First-principles data

In5Al2P7 (R3m) / PBEsol / aggregate shear-wave velocity VS: 2.898 km/s / Debye temperature from elastic wave velocities: 334.1 K
Ta6NiPt (Pm-3) / PBEsol / aggregate shear-wave velocity VS: 2.502 km/s / Debye temperature from elastic wave velocities: 327.1 K